r2SCAN+rVV10 gives GeSeS3 (Cmcm) a calculated electronic band gap of 1.52 eV.

DFT (r2SCAN) gives Eu3Cu2Se4 (C2/m) (remark: the magnetic order is undecided) a largest local moment of 6.84 μ_B, a magnetization of 1.13 T, a modulus of the electron spin polarization P(EF) of 100 % and a magnetic energy difference ΔE = E_other − EFM (lowest-energy other order) of 1 meV per magnetic atom.

GW (G₀W₀@HSE06) gives trigonal HgYbCl2 (P-3m1) (start: HSE06) a calculated electronic band gap of 2.72 eV.

r2SCAN+U predicts that double perovskite MnCoNd2O6 has a density of 7.13 g/cc and an energy relative to competing phases of -65 meV/atom.